Computed values

Si(110), with one H on each top Si atom, etch step (*Si)(*SiH)2Si(OH) + H2O(g) + H2O(g) → (*SiH)2Si(OH)2 + *SiH + H2O(g) (H2O breaking the Si-Si back bond, with a second H2O as the proton's relay), 1.25 nm² cell
functional: r2SCAN+rVV10
remark: this method missed its lab check on barriers; a higher saddle may lie on the way
activation barrier relative to the adsorbed reactants: 1.72 eV
transition-state energy minus the sum of the isolated reactant energies: 0.86 eV
reverse activation barrier with respect to the adsorbed final state: 1.87 eV

amorphous layers of HfO2 and SiO2 between TiN(001) contacts with 1.7 × 10¹⁴ cm⁻² of additional oxygen, model's only O atom bonded to one Hf and one Si in the amorphous HfO2 in a stack
functional: PBEsol on r2SCAN geometries
remark: atoms' shifts narrowly missed their lab check; one small model of the interface; the shift's zero is unsure by a few tenths of an eV
initial-state O 1s binding-energy shift (relative to the mean line 3 to 5.5 Å from the metal in the amorphous HfO2): -0.04 eV

hexagonal BN, silicon–hydrogen complex (Si(B)–H(i)), at the experimental lattice parameters, charge state 0, C_3v symmetry
functional: r²SCAN
H–Si bond length at the defect: 1.442 angstrom
net spin magnetic moment: 0 μ_B

TaB (Cmcm, no. 63), grain-boundary-free, perfectly rough surfaces (p = 0), orientationally averaged
functional: PBEsol + a Boltzmann size-effect model
remark: not checked against measurements; its bulk resistivity comes from a calculation that missed its lab check
line resistivity at 295 K (5 nm CD, aspect ratio 1): 37.4 μΩ cm
line resistivity at 295 K (10 nm CD, aspect ratio 1): 23.1 μΩ cm
line resistivity at 295 K (20 nm CD, aspect ratio 1): 15.7 μΩ cm
line resistivity at 295 K (50 nm CD, aspect ratio 1): 11.3 μΩ cm

amorphous Al2O3 with 7.2×10¹⁴ OH/cm², reaction W(CO)6 → W(CO)5* + CO at a full inhibitor layer of (dimethylamino)trimethylsilane (bound by SiMe3(NMe2) + H* → SiC3H9* + C2H7N; 2.7 per nm²), less one molecule per cell,, in-plane cell area 1.11 nm²
functional: ωB97M-V//r2SCAN+rVV10
remark: not checked against measurements; one patch of a glass that a learned potential made; the slab has a lower form
transition-state level, with the zero of energy at the separated reactants: 0.72 eV
activation energy from the adsorbed state: 1.48 eV
change in transition-state energy on inhibition, inhibited minus uninhibited, most favourable site on each surface: 0.14 eV
reaction energy with the products still adsorbed, referenced to the separated reactants: -0.32 eV
reaction energy including product desorption, relative to the separated reactants: -0.05 eV

polar o-phase (Pca21) HfO2 (111) film with 5 layers of metal ions and vacuum on both sides, polar axis along c, 1×2 cell, F⁻ adsorption on the positive face and F-for-O substitution on the negative face, 1 of each per 90 Å² cell
functional: r2SCAN+rVV10
remark: not checked against measurements
average bond length in cation layer 1 from the positive polar surface: 2.106 angstrom
average bond length in cation layer 2 from the positive polar surface: 2.127 angstrom
average bond length in cation layer 3 from the positive polar surface: 2.129 angstrom
average bond length in cation layer 4 from the positive polar surface: 2.128 angstrom
average bond length in cation layer 5 from the positive polar surface: 2.107 angstrom

gaseous PF2Cl⁻, doublet, anion of: chlorodifluorophosphine
functional: ωB97X-D3(BJ)
stockholder (Hirshfeld) charge on P: 0.09 e
Hirshfeld q_min(F): -0.27 e
most positive stockholder (Hirshfeld) charge of any F atom: -0.19 e
stockholder (Hirshfeld) charge on Cl: -0.63 e
Hirshfeld ρ_s(P): 0.81
minimum Hirshfeld spin population on any F atom: 0.07

Al, substitutional hafnium (HfAl)
functional: PBEsol
remark: this method missed its lab check
change in defect formation energy at -1.5% volumetric strain under hydrostatic deformation: 46 meV
change in defect formation energy at +1.5% volumetric strain under hydrostatic deformation: -42 meV
formation energy relative to the unstrained crystal at -2% biaxial strain in the (111) plane: 92 meV
formation energy relative to the unstrained crystal at +2% biaxial strain in the (111) plane: -31 meV
ΔE_f at -1% strain under uniaxial stress along [100]: 9 meV
ΔE_f at +1% strain under uniaxial stress along [100]: -9 meV

rutile TiO2 with 1 Ti replaced by Hf in a supercell of 8 formula units, fully relaxed, space group C2/m
functional: r2SCAN+rVV10
remark: not checked against measurements
mean titanium–ligand distance: 1.954 angstrom
shortest bond distance involving titanium: 1.880 angstrom
effective coordination number of Ti: 5.8
maximum displacement d_max of Ti from its ideal site: 0.14 angstrom
mean hafnium–ligand distance: 2.057 angstrom
shortest bond distance involving hafnium: 2.049 angstrom

H_i near the a-HfO2/a-In3GaZn2O8 interface, 6.2 Å deep in the amorphous HfO2 measured from interface #2, number of bonds: 1 to O for charge +1 e, 3 to Hf for charge -1 e
functional: HISS
remark: one site in one model; one charge is only metastable; the H stays a proton, with its electrons on the stack's own atoms; a charge may be bound only by the small cell; the same calculation in HSE06 missed its lab check
ε(+1/0) − E_VBM, a-In3GaZn2O8: 6.62 eV

Al substituted at the Cu position in non-crystalline Cu50Zr50, mean value over the sites sampled
functional: RPBE on r2SCAN geometries
remark: the same calculation in r2SCAN missed its lab check; a learned potential made the glass; some hops end in hardly any well; only 1 site gave a value; sites were chosen for an easy hop of the host's atom
vacancy-hop activation energy relative to Cu self-diffusion (migration barrier difference minus binding energy): -0.31 eV

single gas-phase pair of neutral Mn and Ta atoms, head-on approach along the lowest potential curve found, at the stated c.m. energy
functional: scalar-relativistic Hartree-Fock
remark: not checked against measurements
apsis of the collision at 300 eV: 0.839 angstrom
apsis of the collision at 1000 eV: 0.632 angstrom
apsis of the collision at 3000 eV: 0.4565 angstrom

Ti(CH3)Cl2* → TiCl2* + CH3* on Al-terminated γ-TiAl(110)
functional: RPBE//rev-vdW-DF2
remark: this method puts whole depositions too far uphill; may include the slab's own magnetism
reaction energy with each species adsorbed separately: 0.08 eV

single gas-phase pair of neutral Co and Re atoms, minimum-energy electronic state among those found
functional: scalar-relativistic r2SCAN
E(HOMO) at a distance of 1.3 Å: -3.96 eV
E(HOMO) at a distance of 1.4 Å: -4.01 eV
E(HOMO) at a distance of 1.5 Å: -4.09 eV
E(HOMO) at a distance of 1.6 Å: -4.15 eV
E(HOMO) at a distance of 1.8 Å: -4.23 eV
E(HOMO) at a distance of 2 Å: -4.64 eV

amorphous In-Ga-Zn-O (In:Ga:Zn = 2:1:1), Ga atom (neighbours O at 1.84, 1.85, 1.86, 2.08 and 2.11 Å; nearest metal Zn at 2.87 Å; 2.54 Å from the defect) at interstitial H (charge +1; as a hydroxyl; nearest metals Zn at 2.5 Å, Ga at 2.5 Å, In at 2.6 Å, Ga at 2.7 Å and In at 2.8 Å)
functional: r²SCAN
remark: not checked against measurements; a learned potential made the glass; without the cell's charged background, about 0.2 eV higher per unit of positive charge; with the core hole its sign may differ
initial-state Ga 1s core-level binding energy shift relative to the Ga average in the defect-free film: 0.18 eV
initial-state Ga 1s core-level binding energy shift relative to the same atom in the defect-free structure: 0.34 eV

Ru (P63/mmc, no. 194), (40-43) surface plane, unreconstructed stepped surface, (10-11) terraces with closely spaced top two planes, PBEsol minimum-energy edge termination with 8-fold coordinated Ru as its least coordinated atom
functional: r2SCAN+rVV10 on rescaled PBEsol geometries
remark: not checked against measurements
surface energy σ: 3.59 J/m2

single gas-phase pair of neutral Mg and Re atoms, lowest state found, E(AB) − E(A) − E(B)
functional: scalar-relativistic Hartree-Fock
remark: not checked against measurements; lacks spin-orbit coupling, which matters here
interaction potential at an internuclear distance of 1.5 Å: 17.63 eV
interaction potential at an internuclear distance of 1.6 Å: 12.87 eV
interaction potential at an internuclear distance of 1.8 Å: 7.149 eV
interaction potential at an internuclear distance of 2 Å: 4.060 eV
interaction potential at an internuclear distance of 2.2 Å: 2.397 eV
interaction potential at an internuclear distance of 2.4 Å: 1.478 eV

B2 AlSc (Pm-3m, no. 221), cell and coordinates from the r²SCAN meta-GGA
functional: PBEsol + Boltzmann transport with a constant relaxation time
remark: the same calculation in r2SCAN missed its lab check on Hall coefficients for a constant mean free path
weak-field ordinary Hall coefficient at 295 K: -3.35 ×10⁻¹⁰ m³/C

OH-terminated a-MoO3 (4.1 OH/nm²) as a model for molybdenum native oxide, MoO2Cl2 adsorbed, in-plane cell area 1.46 nm²
functional: transition-state theory on ωB97M-V//r2SCAN+rVV10
remark: not checked against measurements; one patch of a glass that a learned potential made
k_B T² d ln k_des/dT for molecular desorption at 250 °C: 0.58 eV
log10 of the rate constant for non-dissociative desorption in s⁻¹ at 150 °C: 10.6
log10 of the rate constant for non-dissociative desorption in s⁻¹ at 250 °C: 12.0
log10 of the rate constant for non-dissociative desorption in s⁻¹ at 350 °C: 12.9

CCCC adspecies on the Si termination of C54 TiSi2(111)
functional: rev-vdW-DF2
remark: the surface itself rearranges
total net Bader charge summed over the adsorbate atoms: -3.81 e
adsorption-induced work function change at a coverage of one adsorbate per 1.36 nm²: 0.05 eV
largest harmonic frequency of the adsorbed species: 1430 cm^-1

β-Si3N4(0001) covered with NH2 (6.0 nm⁻²) and NH (6.0 nm⁻²), band of the rock of CH3 bonded to O (2 modes per cell) at the reacting site after the step N-H* + Hf(MeCp)2Me(OMe) → N-Hf(MeCp)2(OMe)* + CH4, 1.5 nm² per periodic cell
functional: r2SCAN+rVV10
remark: such values missed their lab check in r2SCAN+rVV10; the product may have lower forms
harmonic freq. (intensity-weighted avg.): 1178 cm^-1
ν̃_harm with H replaced by ²H: 912 cm^-1

AbA BcB-stacked MoS2 bilayer at 0° twist, with -2% biaxial strain applied, stacking notation starts at the bottom, capitals mark anions
functional: HSE06 on r2SCAN+rVV10 geometries
remark: not checked against measurements
theoretical bandgap energy: 2.09 eV

first transition state in the aqueous cleavage of the Ga-O bond of Ga(OH)2(H2O)-OGa(OH)2(H2O) (a cluster model of Ga2O3) by H2O2 (keeping its O-O bond), 3 further explicit waters, etchant at 1 mol/L, a path on which the metal first binds the new group; at this point: Ga-O forms
functional: ωB97M-V/SMD//B3LYP-D4
Wiberg bond index of the Ga–O bond to the leaving group: 0.50
partial charge on the central Ga from IAO population analysis: 1.36 e
IAO atomic charge on the departing O atom: -0.83 e
Wiberg index for the partially formed Ga-O bond: 0.10

the gas-phase reaction H2O + SiH(NH2)3 → H2 + Si(OH)(NH2)3, second reactant: a molecular model of a hydride on nitride; surface modeled: silicon nitride
functional: CCSD(T)//ωB97X-D3(BJ)
remark: not checked against measurements
ΔH of reaction at 298 K: -108.1 kJ/mol

the reaction SiH3SiHSiH3* → SiH3SiH* + SiH3* on Mo/Si-terminated tetragonal MoSi2(110)
functional: harmonic transition-state theory on rev-vdW-DF2
remark: this method missed its lab check on barriers; an adsorbate has partly split
log10 of the rate constant of the forward reaction in s⁻¹ at 200 °C: 8.4
log10 of the rate constant of the forward reaction in s⁻¹ at 300 °C: 9.2
log10 of the rate constant of the forward reaction in s⁻¹ at 400 °C: 9.8

H2O adsorbed on fluorinated β-Ga2O3(010), with 2.9 terminal F and 8.7 bridging F per nm², coverage 0.73 per nm², intact
functional: r2SCAN+rVV10
remark: not checked against measurements; the surface is metastable, as it has a lower form
adsorbate binding energy E_b (more negative = stronger binding): -1.72 eV

reaction Co(CH3N(CH3)CH2CHN(CH3)CH3)Cl* → Co(CH3N(CH3)CH2CHN(CH3)CH3)* + Cl* on Co(0001)
functional: r2SCAN+rVV10//rev-vdW-DF2
remark: this method puts whole depositions too far uphill
reaction energy with each species adsorbed separately: -0.12 eV

N dopant on the O site at the 180° (100) domain wall in orthorhombic Pca2_1 Hf0.5Zr0.5O2, no sign change of the tetragonal order parameter at the wall, polar sheets in register, layer-by-layer cation order along c, charge -1 defect at (x, y, z) = (0.25, 0.75, 0.25) of the nonpolar parent cell, 3-fold O site, one every 51 Å² of wall, O remains in its metal tetrahedron during wall migration
functional: HSE06 on r2SCAN+rVV10 geometries
remark: not checked against measurements; the fixed cell favours places midway through a step; depends on the cell's width; uncorrected for its images' field, which can attract the wall
barrier to the wall stepping through the defect in the more favourable direction: 0.210 eV
domain-wall step barrier through the defect, harder direction: 0.323 eV
overall activation energy for the domain wall to cross the defect, easier direction: 0.351 eV
highest overall energy barrier for domain-wall motion past the defect in the harder direction: 0.386 eV

gas-phase ligand exchange Cu(Me-amd) + AlCl3 → CuCl + Al(Me-amd)Cl2, Me-amd: N,N'-dimethylacetamidinate
functional: CCSD(T)//ωB97X-D3(BJ)
remark: not checked against measurements
ΔH of reaction at 298 K: -128.9 kJ/mol

amorphous In-Ga-Zn oxide (In:Ga:Zn = 1:3:6), O atom (bonded to 2 Ga and 1 Zn at 1.86 to 1.99 Å), defect-free, quenched sample 3
functional: LAK on r2SCAN geometries
remark: such values missed their lab check; a learned potential made the glass
¹⁷O C_Q: 5.26 MHz

amorphous In-Ga-Zn oxide (In:Ga:Zn = 3:1:1), O atom (bonded to 4 In and 1 Ga; to 3 In and 1 Ga without the defect; 3.34 Å from the defect) at interstitial H (charge -1; as a hydroxyl; nearest metals Ga at 2.5 Å, In at 2.7 Å, In at 3.0 Å, In at 3.0 Å and In at 3.3 Å)
functional: LAK on r2SCAN geometries
remark: such values missed their lab check; a learned potential made the glass; it may ionize in a larger cell; metals trap two of the electrons, and in HSE06 such forms are almost never as stable as charge +1; includes a lasting rearrangement of the glass; the sign means little, as η is near 1
¹⁷O C_Q: -1.80 MHz

atomic Si adsorbed on Si-terminated HfSi(210) (axes b < c < a)
functional: rev-vdW-DF2
total net Bader charge summed over the adsorbate atoms: -0.36 e
adsorption-induced work function change at a coverage of one adsorbate per 1.07 nm²: 0.12 eV
largest harmonic frequency of the adsorbed species: 323 cm^-1